First-principles data

With transition-state theory on HSE06-D3(BJ)//r²SCAN+rVV10, we obtain for the reaction Ru(dmpd)* + H2 → RuH* + Hdmpd on methylated amorphous SiO2 (a model of SiOCH), with 2.8 Si-CH3 and 1.4 OH per nm², carrying the product of O-H* + Ru(dmpd)2 → O-Ru(dmpd)* + Hdmpd (1.45 nm² periodic slab, gas held at 10 Pa) (remark: not checked against measurements; a spin crossing wasn't calculated; one patch of a glass that a learned potential made; the precursor's own reaction is doubtful; the slab may have a lower form) an Arrhenius activation energy referenced to the adsorbed state at 250 °C of 0.33 eV, a log10 of the rate constant from the adsorbed state in s⁻¹ at 250 °C of 9.4, a common logarithm of the rate coefficient for the reverse process (per second) at 250 °C of 11.7 and a log10 of the site-normalized forward reaction rate in s⁻¹ at 250 °C, treating the reaction as irreversible of 3.5. Calculations on the reaction HfCp(OMe)3 → C8H13HfO3* + H* (by C-H scission, with the H going to the surface's N; HfCp(OMe)3 = (cyclopentadienyl)trimethoxohafnium) on bare cubic TaN(100), distorted (1.54 nm² cell) with optB88-vdW//r²SCAN+rVV10 (remark: r2SCAN+rVV10 missed its lab check on barriers; its electronic state is in doubt; the ideal slab's distortion is peculiar to this cell) yield an activation barrier from the adsorbed state of 1.42 eV. With r²SCAN+rVV10, we obtain for tricarbonyl(trimethylenemethane)ruthenium adsorbed on a full inhibitor layer of (dimethylamino)trimethylsilane (bound by SiMe3(NMe2) + H* → SiC3H9* + C2H7N; 2.8 per nm²) on wurtzite CoO(0001) with 5.7 bridging OH per nm² (a model of cobalt's native oxide) (1.40 nm² cell) a smallest separation between an C atom of the molecule and an H atom of an inhibitor of 2.73 angstrom, a precursor Ru height above the top non-hydrogen atom of the undisturbed layer of 3.9 angstrom and a Bader charge of the adsorbate of -0.01 e. Calculations on the reaction [C7H8N]* + MoCl5 → Cl* + [C7H8N]MoCl4 at a full inhibitor layer of p-toluidine (bound by toluidine → C7H8N* + ½ H2; 5.6 per nm²) on bare TiN(100) (1.78 nm² cell) with optB88-vdW//r²SCAN+rVV10 (remark: not checked against measurements; from a constrained structure, not a true saddle) yield a transition-state level, with the zero of energy at the separated reactants of 6.89 eV. Calculations on the reaction O-H* + Hf(NMe2)4 → O-Hf(NMe2)3* + HNMe2 (Hf(NMe2)4 = tetrakis(dimethylamido)hafnium) at a full inhibitor layer of benzoic acid (bound by PhCOOH + OH* → C7H5O2* + H2O; 5.0 per nm²), less one molecule per cell, on a-HfO2 slab with 6.7 surface OH per nm² (simulation cell cross-section 1.19 nm²) with rev-vdW-DF2//r²SCAN+rVV10 (remark: not checked against measurements; a surface atom is drawn up, over an unknown barrier; one patch of a glass that a learned potential made; the inhibitors move aside, over an unknown barrier) yield a final-state energy with products adsorbed, relative to reactants at infinite separation of 1.47 eV. With transition-state theory on r²SCAN+rVV10, we obtain for tris(acetylacetonato)ruthenium adsorbed on a full inhibitor layer of (dimethylamino)trimethylsilane (bound by SiMe3(NMe2) → SiC5H14N* + ½ H2; 1.9 per nm²) on clean Ru(0001) (simulation cell cross-section 1.57 nm²) (remark: not checked against measurements; with estimated vibrations) an activation energy of non-dissociative desorption at 250 °C (Arrhenius) of 0.80 eV, a log10(ν_des / s⁻¹) for desorption of the intact molecule at 250 °C of 19.6, a log10 of the rate coefficient for molecular desorption in s⁻¹ at 150 °C of 10.1 and a log10 of the rate coefficient for molecular desorption in s⁻¹ at 250 °C of 11.9. Calculations on the reaction Ru(tmm)(CO)3 → Ru(tmm)(CO)2* + CO* (Ru(tmm)(CO)3 = tricarbonyl(trimethylenemethane)ruthenium) at a full inhibitor layer of HCOOH (bound by HCOOH → CHO2* + ½ H2; 6.7 per nm²), less one molecule per cell, on clean Cu(111) (1.48 nm² periodic slab, gas held at 10 Pa) with transition-state theory on optB88-vdW//r²SCAN+rVV10 (remark: not checked against measurements; from a constrained structure, not a true saddle; the inhibitors move aside, over an unknown barrier; the product can fall back, so it assumes a further step that takes 1 s; the top may be a constrained point on the way into the layer; with estimated vibrations) yield a log10 of the site-normalised net rate (s⁻¹) at 150 °C, parallel reactions not considered of -13.2, a log10 of the site-normalised net rate (s⁻¹) at 250 °C, parallel reactions not considered of -13.2 and a log10 of the site-normalised net rate (s⁻¹) at 350 °C, parallel reactions not considered of -13.2. Calculations on (1-ethyl-1,4-cyclohexadiene)(ethylbenzene)ruthenium adsorbed on amorphous Al2O3 with no terminating surface groups (simulation cell cross-section 1.11 nm²) with transition-state theory on rev-vdW-DF2//r²SCAN+rVV10 (remark: this method missed its lab check on desorption; crowded by its periodic images; includes a rearrangement of the surface; one patch of a glass that a learned potential made) yield an activation energy of non-dissociative desorption at 250 °C (Arrhenius) of 1.57 eV, a log10 of the rate coefficient for molecular desorption in s⁻¹ at 150 °C of 0.2, a log10 of the rate coefficient for molecular desorption in s⁻¹ at 250 °C of 3.8, a log10 of the rate coefficient for molecular desorption in s⁻¹ at 350 °C of 6.2 and a log10 of the rate coefficient for molecular desorption in s⁻¹ at 450 °C of 7.9. Calculations on the reaction MoCl5 → MoCl4* + Cl* at a full inhibitor layer of (3-aminopropyl)triethoxysilane (bound by APTES → SiC7H18NO2* + C2H5O*; 1.3 per nm²) on bare W(110) (1.48 nm² cell, gas at 10 Pa) with transition-state theory on optB88-vdW//r²SCAN+rVV10 (remark: not checked against measurements; from a constrained structure, not a true saddle; other bonds change too; the reference layer relaxed to a lower form; with estimated vibrations) yield a common logarithm of the rate coefficient for the reverse process (per second) at 400 °C of 10.9. With HSE06-D3(BJ)//r²SCAN+rVV10, we obtain for the reaction Mo(MeCp)(CO)(NO)* + H2 → MoH(CO)(NO)* + MeCpH on amorphous MoO3 with 4.1 OH per nm² (a model of molybdenum's native oxide), carrying the product of Mo(MeCp)(CO)2(NO) → Mo(MeCp)(CO)(NO)* + CO (1.46 nm² cell) (remark: not checked against measurements; a higher saddle may lie on the way; a lower path may exist; a spin crossing wasn't calculated; its electronic state is in doubt; one patch of a glass that a learned potential made; the precursor's own reaction is doubtful) an activation barrier from the adsorbed state of 1.62 eV and a transition-state level, with the zero of energy at the separated reactants of 1.50 eV. With RPBE//r²SCAN+rVV10, we obtain for the reaction HfCp(NMe2)3 → Hf(C5H5)(NMe2)2* + NMe2* (HfCp(NMe2)3 = (cyclopentadienyl)tris(dimethylamido)hafnium) on clean Ir(111) (simulation cell cross-section 1.02 nm²) (remark: not checked against measurements; the path is probably at a poor site) a reaction energy with the products still adsorbed and the surface annealed, referenced to the separated reactants of 0.99 eV. Calculations on the reaction MoOF3* + H2 → MoHOF2* + HF on O-MoOF3*-bearing amorphous Ta2O5 surface with 4.7 OH per nm², made by O-H* + MoOF4 → O-MoOF3* + HF (simulation cell cross-section 1.27 nm²) with HSE06-D3(BJ)//r²SCAN+rVV10 (remark: not checked against measurements; one patch of a glass that a learned potential made; the precursor's own reaction is doubtful; the slab has a lower form) yield a final-state energy with products adsorbed, relative to reactants at infinite separation of 1.03 eV, a reaction energy between isolated reactants and isolated products of 1.24 eV and a desorption energy E_des of the gas-phase product of 0.21 eV. Calculations on the reaction Ru(EtCp)(dmpd) → Ru(EtCp)* + dmpd* (Ru(EtCp)(dmpd) = (2,4-dimethylpentadienyl)(ethylcyclopentadienyl)ruthenium) on bare Pt(111) (1.07 nm² cell) with optB88-vdW//r²SCAN+rVV10 (remark: r2SCAN+rVV10 missed its lab check on barriers; a higher saddle may lie on the way; crowded by its periodic images; its electronic state is in doubt; the saddle may be that of another motion) yield a transition-state level, with the zero of energy at the separated reactants of -1.42 eV. Calculations on the initial uptake of tris(acetylacetonato)ruthenium with no inhibitor on bare Co(0001) vs. amorphous Si3N4, NH2 and NH densities 4.3 and 4.3 nm⁻² (precursor partial pressure 10 Pa) with transition-state theory on optB88-vdW//r²SCAN+rVV10 (no better than guessing on published processes) (remark: r2SCAN+rVV10 missed its lab check on sticking probabilities; first steps on ideal surfaces, not a film's selectivity; one patch of a glass that a learned potential made; the slab has a lower form; this approach missed its lab check on selectivity; uptake on Co(0001) may be too high) yield a decadic logarithm of the uptake rate ratio r(Co(0001))/r(Si3N4) at 150 °C of 10.5, a decadic logarithm of the uptake rate ratio r(Co(0001))/r(Si3N4) at 250 °C of 10.0 and a decadic logarithm of the uptake rate ratio r(Co(0001))/r(Si3N4) at 350 °C of 9.5. With r²SCAN+rVV10, we obtain for the reaction MoCl5 → MoCl4* + Cl* at a full inhibitor layer of ethanol (bound by EtOH + OH* → C2H5O* + H2O; 3.4 per nm²), less one molecule per cell, on W native oxide, modeled as a-WO3 with 4.1 OH/nm² (simulation cell cross-section 1.46 nm²) (remark: not checked against measurements; one patch of a glass that a learned potential made) a final-state energy with products adsorbed, relative to reactants at infinite separation of -1.10 eV. With r²SCAN+rVV10, we obtain for the reaction Ru(dmbd)(CO)2* + H2 → Ru(dmbd)(CO)(H2)* + CO on Si(100)-(2×1), with one H on each dimer atom, carrying the product of Ru(dmbd)(CO)3 → Ru(dmbd)(CO)2* + CO (simulation cell cross-section 1.18 nm²) (remark: other bonds change too) a bond distance of the new Ru-H bond in the final state of 1.82 angstrom. With rev-vdW-DF2//r²SCAN+rVV10, we obtain for the reaction Si-H* + B2H6 → Si-B2H5* + H2 on H-covered Si0.5Ge0.5(100)-(2×1) in which both atoms of every dimer carry one H each (simulation cell cross-section 1.22 nm²) (remark: not checked against measurements; one random arrangement of the alloy) a final-state energy with products adsorbed, relative to reactants at infinite separation of -0.10 eV, a reaction energy between isolated reactants and isolated products of -0.05 eV and a desorption energy E_des of the gas-phase product of 0.05 eV. With transition-state theory on r²SCAN+rVV10 (no better than guessing on published processes), we obtain for the initial uptake of tetrakis(dimethylamido)hafnium with no inhibitor on bare W(110) versus β-Si3N4(0001) with 6.0 Si-H and 6.0 NH per nm² (precursor partial pressure 10 Pa) (remark: this method missed its lab check on sticking probabilities; first steps on ideal surfaces, not a film's selectivity; this approach missed its lab check on selectivity; uptake on W(110) may be too high) a base-10 logarithm of the ratio of the uptake rate on W(110) to that on H-terminated Si3N4 at 150 °C of 14.8, a base-10 logarithm of the ratio of the uptake rate on W(110) to that on H-terminated Si3N4 at 250 °C of 14.1 and a base-10 logarithm of the ratio of the uptake rate on W(110) to that on H-terminated Si3N4 at 350 °C of 13.5. With transition-state theory on r²SCAN+rVV10, we obtain for tricarbonyl(trimethylenemethane)ruthenium adsorbed on a full inhibitor layer of butylphosphonic acid (bound by BuPO3H2 + OH* → PC4H10O3* + H2O; 3.8 per nm²) on model Ru native oxide: disordered RuO2 overlayer on Ru(0001), 3.8 OH per nm² (1.57 nm² periodic slab, gas held at 10 Pa) (remark: not checked against measurements; one patch of a glass that a learned potential made; with estimated vibrations) a common logarithm of the fraction of sites occupied by the intact molecule at equilibrium at 250 °C, disregarding reactions of -7.5. With ωB97M-V//r²SCAN+rVV10, we obtain for HfCl4 adsorbed on a full inhibitor layer of acetic acid (bound by AcOH + OH* → C2H3O2* + H2O; 4.5 per nm²), less one molecule per cell, on hydroxylated m-ZrO2(-111), bridging OH coverage 4.5 nm⁻² (simulation cell cross-section 1.33 nm²) (remark: not checked against measurements) an E_ads of the molecule (negative = bound) of -2.60 eV. With transition-state theory on HSE06-D3(BJ)//r²SCAN+rVV10, we obtain for the reaction N-H* + Ru(dmbd)(CO)3 → N-Ru(CO)3(dmbd·H)* (Ru(dmbd)(CO)3 = tricarbonyl(2,3-dimethylbutadiene)ruthenium) on β-Si3N4(0001) with 6.0 Si-H and 6.0 NH per nm² (1.50 nm² cell, gas at 10 Pa) (remark: r2SCAN+rVV10 missed its lab check on sticking probabilities; a lower path may exist; with estimated vibrations) a log10 of the site-normalised net rate (s⁻¹) at 150 °C, parallel reactions not considered of -29.9, a log10 of the site-normalised net rate (s⁻¹) at 250 °C, parallel reactions not considered of -24.3, a log10 of the site-normalised net rate (s⁻¹) at 350 °C, parallel reactions not considered of -20.6 and a log10 of the site-normalised net rate (s⁻¹) at 450 °C, parallel reactions not considered of -17.8.